Calculated properties

* ordered Ga0.5Al0.5N in #160: HSE06 calculated VBM–CBM gap 3.88 eV
* (001) Mo2NiPt surface in #51, spin polarisation off: r²SCAN vacuum work function 5.20 eV
* (0001) ZnWN2 surface in #194: r²SCAN (remark: may be polar) γ_surf 1.89 J m-2
* Ta3RhGe2C in #227: r²SCAN volume 14.2 Å3/atom